Calculated properties

| formula | symmetry | theory | remark | ΔH_mix relative to AgInGa4S4Se4 (P-42m) and AgInGa4Te4Se4 (P-42m) [meV per atom] |
|---|---|---|---|---|
| AgInGa4TeS3Se4 | Cm | B3LYP | doubtful: it includes the strain energy of another functional's geometry | -0.452 |
| monoclinic AgGa4InS2Se4Te2 | P2 | B3LYP | doubtful: it includes the strain energy of another functional's geometry | -1.38 |